First-principles data

AgIn5Te8 (space group P-42m), electrons by r2SCAN + SOC (remark: The undoped crystal's own electrons and holes change the coefficient by 10 μV/K or more up to 10¹⁸ per cm³ at 900 K, and the second set's often at heavier doping and lower temperature too. Those values hang on the gap, and on giving electrons and holes the same relaxation time. r2SCAN usually makes a gap too narrow. HSE06 gives these bands a gap of 0.90 eV) -> highest power factor over relaxation time (with a coefficient of at least 100 microvolt per K, 300 K) 2.9 ×10¹⁰ W/(m K² s), highest power factor over relaxation time (with a coefficient of at least 100 microvolt per K, 600 K) 22 ×10¹⁰ W/(m K² s)
Li3Nb4O12 (space group P1) by r²SCAN (remark: has imaginary modes) -> most imaginary phonon frequency -29 cm-1
MgGeAs2 (space group I-42d) by r²SCAN -> refractive indices for light polarised (across c) 3.118, refractive indices for light polarised (along c) 3.262
BiNbF10 (space group P-1) by r2SCAN and r2SCAN+rVV10 -> electronic permittivity 2.35, ionic permittivity 4.34, refractive index 1.53, birefringence 0.022, reflectance below the gap 0.044, electronic polarisability 13.1 Å³ per formula unit
Sr2CaMoO6 (space group P21/c) by r²SCAN (remark: without LO-TO splitting) -> highest zone-center phonon frequency 785 cm-1
Ba3Ca3As4P2 (space group P-62m) by r2SCAN+rVV10 and r2SCAN (remark: signs depend on the cell's orientation) -> piezoelectric stress coefficient (e11) -0.26 C/m²
CaCr2O7 (space group P2_1) by r²SCAN -> elastic constant (C44) 5.7 GPa, elastic constant (C55) 8.2 GPa, elastic constant (C66) 13.1 GPa, elastic constant (C15) 3.6 GPa, elastic constant (C25) 1.8 GPa, elastic constant (C35) -9.8 GPa
NaPrTe2 (space group Fd-3m), for T = 300 K by r2SCAN+rVV10 -> frequency below which heat is carried (50%) 26 cm-1, frequency below which heat is carried (90%) 89 cm-1
Ca2NH (space group Fd-3m), electrons by HSE06 + SOC -> highest power factor over relaxation time (with a coefficient of at least 100 microvolt per K, 600 K) 16 ×10¹⁰ W/(m K² s)
Sr3P6O6N8 (space group P-3) by r²SCAN (remark: without LO-TO splitting) -> highest zone-center phonon frequency 1234 cm-1
CoNiSi4 (space group R-3m) by r²SCAN -> mean on site force constant (Co) 275 N/m, mean on site force constant (Ni) 223 N/m, mean on site force constant (Si) 186 N/m
trirutile Al2TeO6, for T = 600 K by r²SCAN -> lattice thermal conductivity 14 W/(m K), isotopically pure lattice thermal conductivity 14 W/(m K), lattice thermal conductivity in 100 nm grains 9.5 W/(m K), lattice thermal diffusivity 3.6 mm²/s, isochoric heat capacity 3.82 MJ/(m³ K), heat capacity weighted anharmonic linewidth percent of frequency 1.5